Simulation summary

Mo at the (221)[1-10] Σ9 STGB of fcc Rh, substitutional at Rh site, 1.15 solute atoms/nm² by r2SCAN => shortest Mo-Rh distance 2.62 Å, Bader charge of the Mo solute 1.10 e, expansion normal to the boundary, relative to the clean one 0.01 Å